Fe3InSn2 (P6/mmm) was studied in HSE12s (remark: not the ground state), where its net magnetization equals 1.44 μB per atom.

chalcopyrite CuBS2 (under biaxial strain of +2.25% in the (100) plane, other dimensions fixed) was studied in r2SCAN (remark: without LO-TO splitting), where its ω_max(Γ) equals 619 cm⁻¹.

Within HSE06, Pt3Au2Cu (P-3m1) is found to have a lowest q = 0 optical phonon frequency ν_opt (minus sign if imaginary) of 30.45 cm⁻¹.

Sc2B2O4SeS (Cm) was studied in PBEsol, where its effective mass of electrons equals 1.37 m_e.